{"formula": "Hf3Ga2Al4", "sg": "C2/m", "xc": "r²SCAN", "volume-normalised absorption cross-section of a small spherical particle in water over 400–700 nm [μm²/μm³]": 11, "volume-normalised absorption cross-section of a small spherical particle in water over 700–1350 nm [μm²/μm³]": 4.7}
{"formula": "VMo3Ga2C2", "sg": "P3m1", "xc": "r²SCAN", "volume-normalised absorption cross-section of a small spherical particle in water over 400–700 nm [μm²/μm³]": 12, "volume-normalised absorption cross-section of a small spherical particle in water over 700–1350 nm [μm²/μm³]": 4.9}
{"formula": "BaPd2AuP", "sg": "P4/nmm", "xc": "r²SCAN", "imaginary part of the interband dielectric function at 0.5 eV": 36, "imaginary part of the interband dielectric function at 0.75 eV": 28, "imaginary part of the interband dielectric function at 1 eV": 20, "imaginary part of the interband dielectric function at 1.25 eV": 16, "imaginary part of the interband dielectric function at 1.5 eV": 15, "imaginary part of the interband dielectric function at 2 eV": 15}
{"formula": "RbTl2InBr6", "sg": "R-3", "xc": "r2SCAN+rVV10", "effective mass of electrons in the (001) plane [m0]": 6.3, "effective mass of electrons along the crystallographic c axis [m0]": 2.1}
{"formula": "C14H10N4", "sg": "P21/c", "xc": "r2SCAN+rVV10", "volume per atom [Å³ per atom]": 10}
{"formula": "PdAg4Au4", "sg": "I4/mmm", "xc": "r²SCAN", "remark": "metallic, and in good metals electrons carry most of the heat", "bulk/shear modulus ratio": 3.81, "longitudinal sound velocity [km s⁻¹]": 3.55, "transverse sound velocity [km s⁻¹]": 1.56, "average sound velocity [km s⁻¹]": 1.76, "θ_D [K]": 204, "minimum lattice contribution to the thermal conductivity [W m⁻¹ K⁻¹]": 0.56}
{"formula": "Ba3Al2As4", "sg": "Pnma", "xc": "r2SCAN+rVV10", "electron effective mass m* [m0]": 1.10}
{"formula": "AgCuCl4", "sg": "C2/c", "xc": "r2SCAN+rVV10", "conduction-band density-of-states effective mass [m0]": 6.8, "effective density of states in the conduction band at room temperature [cm⁻³]": 4.5e+20, "energy offset of the next same-spin conduction band [eV]": 0.00, "hole effective mass [m0]": 1.8, "valence band DOS mass [m0]": 6.2, "effective valence band density of states (300 K) [cm⁻³]": 3.9e+20}